DFT results

| formula | case | method | mean BEC of Ge [e] | mean BEC of Hf [e] | mean BEC of Zr [e] | mean BEC of O [e] |
|---|---|---|---|---|---|---|
| Hf0.75Zr0.25O2, tetragonal, S.G. P42/nmc, 3.12% of cation sites occupied by Ge | 0 GPa, Hf23Zr8GeO64 quasirandom supercell, single configuration | r²SCAN+rVV10 | 3.85 | 5.29 | 5.37 | -2.63 |